Simulation summary

Compound, Symmetry, Theory, Remark, Ratio of bulk to shear moduli (K/G), Longitudinal wave velocity [km s⁻¹], Transverse elastic wave velocity vt [km s⁻¹], Average speed of sound [km s⁻¹], Characteristic Debye temperature Θ [K], Minimum lattice contribution to the thermal conductivity [W/m·K]
La₆RhAl₂, "P6̄2m, hexagonal", r2SCAN, "metallic, and in good metals electrons carry most of the heat", 2.09, 3.11, 1.68, 1.88, 179, 0.37
Sc₃RhC₄, "Immm, orthorhombic", r2SCAN, "metallic, and in good metals electrons carry most of the heat", 1.58, 8.28, 4.85, 5.38, 708, 2.0
BaIrZn2, Cmcm, r2SCAN, "metallic, and in good metals electrons carry most of the heat", 2.66, 3.13, 1.57, 1.76, 184, 0.43
Pd₈In, "I4/mmm, tetragonal", r2SCAN, "metallic, and in good metals electrons carry most of the heat", 3.63, 4.55, 2.04, 2.30, 276, 0.78
InSe3, P1, r2SCAN+rVV10, -, 2.14, 2.54, 1.36, 1.52, 148, 0.31
cubic double perovskite strontium aluminum tantalate, -, r2SCAN, -, 1.58, 7.18, 4.21, 4.66, 610, 1.7
BaScPd, "P4/nmm, tetragonal", r2SCAN, "metallic, and in good metals electrons carry most of the heat", 2.64, 2.24, 1.12, 1.26, 117, 0.24
BaRh₂SnP, "I4mm, tetragonal", r2SCAN, "metallic, and in good metals electrons carry most of the heat", 1.77, 4.19, 2.38, 2.65, 278, 0.62
Cr₃Ti₃Nb₂O₁₆, "P1, triclinic", r2SCAN+U, -, 1.96, 6.76, 3.72, 4.15, 546, 1.5
GaAlN₂, "P3m1, trigonal", r2SCAN, -, 1.67, 8.80, 5.08, 5.64, 757, 2.1
Y₄GeS₃, "I4/mmm, tetragonal", r2SCAN, "metallic, and in good metals electrons carry most of the heat", 1.50, 5.86, 3.48, 3.85, 407, 0.90
La₄Pt₃Zn, "Pmm2, orthorhombic", r2SCAN, "metallic, and in good metals electrons carry most of the heat", 4.63, 3.13, 1.28, 1.45, 146, 0.36